Computed values

We ran r2SCAN+rVV10 on Tl2TbYS4 (P2/m) and found that its CBM effective mass is 1.00 m0.

When orthorhombic ScAlTe<sub>3</sub> (#40) is calculated with r2SCAN+rVV10, the CBM effective mass is 0.74 m0.

When tetragonal Rb<sub>2</sub>AuF<sub>5</sub> (#123) is calculated with r2SCAN meta-GGA, the CBM effective mass is 2.50 m0.

We ran r2SCAN+U on NaNiCo3O8 (C2/m) and found that its CBM effective mass is 6.50 m0.

When cubic RbC<sub>10</sub> (#204) is calculated with r2SCAN meta-GGA, the CBM effective mass is 2.00 m0.

We ran r2SCAN+rVV10 on CH3O7PrS (P4_3) and found that its CBM effective mass is 6.70 m0.

We ran r2SCAN+rVV10 on CsCd2Zn2As3 (P4mm) and found that its CBM effective mass is 0.22 m0.

We ran r2SCAN+U on monoclinic CaCr<sub>3</sub>(P<sub>2</sub>O<sub>7</sub>)<sub>2</sub> (#14) and found that its CBM effective mass is 21.00 m0.

When monoclinic barium zirconium trisulfide (#12) is calculated with r2SCAN+rVV10, the CBM effective mass is 0.32 m0.

We ran r2SCAN+U+rVV10 on monoclinic Na<sub>2</sub>Co<sub>2</sub>(C<sub>2</sub>O<sub>4</sub>)<sub>3</sub>·2H<sub>2</sub>O (#14) and found that its CBM effective mass is 19.00 m0.

We ran r2SCAN+rVV10 on orthorhombic LaTeI (#59) and found that its CBM effective mass is 1.40 m0.

We ran r2SCAN+U on LiWF5 (C2/c) and found that its CBM effective mass is 28.00 m0.

When monoclinic CuNi<sub>2</sub>(SeO<sub>3</sub>)<sub>2</sub>Cl<sub>2</sub> (#12) is calculated with r2SCAN+U+rVV10, the CBM effective mass is 26.00 m0.

When monoclinic Ag<sub>3</sub>TcCl<sub>7</sub> (#8) is calculated with r2SCAN+rVV10, the CBM effective mass is 6.50 m0.

We ran r2SCAN+rVV10 on Rb4DyHo3Se8 (R-3m) and found that its CBM effective mass is 0.51 m0.

When Rb3LiPa3S8 (R-3m) is calculated with r2SCAN+rVV10, the CBM effective mass is 22.00 m0.

When CaTe2O5 (P21/c) is calculated with r2SCAN meta-GGA, the CBM effective mass is 1.00 m0.

We ran r2SCAN meta-GGA on trigonal SrRhNpO<sub>6</sub> (#163) and found that its CBM effective mass is 30.00 m0.

When monoclinic LiLaIn<sub>2</sub>Cl<sub>6</sub> (#12) is calculated with r2SCAN+rVV10, the CBM effective mass is 0.58 m0.

When orthorhombic K<sub>6</sub>LiFe<sub>24</sub>S<sub>26</sub>Cl (#25) is calculated with r2SCAN meta-GGA, the CBM effective mass is 7.90 m0.

We ran r2SCAN meta-GGA on La<sub>4</sub>Ga<sub>2</sub>O<sub>9</sub> cuspidine and found that its CBM effective mass is 0.57 m0.

We ran r2SCAN meta-GGA on Na2SiP2 (Ibam) and found that its CBM effective mass is 0.67 m0.

We ran r2SCAN meta-GGA on trigonal RbBiOsO<sub>6</sub> (#149) and found that its CBM effective mass is 2.90 m0.

We ran r2SCAN meta-GGA on monoclinic La<sub>5</sub>AcN<sub>6</sub> (#12) and found that its CBM effective mass is 0.27 m0.

We ran r2SCAN meta-GGA on trigonal Rb<sub>2</sub>Sn(PO<sub>4</sub>)<sub>2</sub> (#147) and found that its CBM effective mass is 0.61 m0.

When orthorhombic LaWO<sub>4</sub>Cl (#62) is calculated with r2SCAN meta-GGA, the CBM effective mass is 1.80 m0.

We ran r2SCAN meta-GGA on rhombohedral ordered In<sub>0.5</sub>Ga<sub>0.5</sub>F<sub>3</sub> (#148) and found that its CBM effective mass is 0.52 m0.

We ran r2SCAN meta-GGA on monoclinic LaSc<sub>3</sub>Se<sub>6</sub> (#11) and found that its CBM effective mass is 0.85 m0.

We ran r2SCAN meta-GGA on orthorhombic Cd<sub>2</sub>ClF<sub>3</sub> (#63) and found that its CBM effective mass is 0.40 m0.

We ran r2SCAN+U+rVV10 on monoclinic KLiCoCl<sub>4</sub> (#11) and found that its CBM effective mass is 35.00 m0.

When monoclinic tantalum dioxide fluoride (#9) is calculated with r2SCAN meta-GGA, the CBM effective mass is 0.78 m0.

When monoclinic KLa<sub>2</sub>OsO<sub>6</sub> (#14) is calculated with r2SCAN meta-GGA, the CBM effective mass is 5.00 m0.